formula, system, functional, r(C-H) [angstrom], r(C-Si) [angstrom], height h above the top non-H atom of the adsorbate-free slab [angstrom]
α-cristobalite SiO2(101) surface with 4.9 single silanol groups per nm², "C atom (in a molecule with no bond to the surface; bonded to 3 H and Si; one of 3 alike) of intact adsorbed SiMe3(NMe2), areal coverage of 0.61 per square nanometer", r2SCAN+rVV10, 1.09, 1.86, 1.9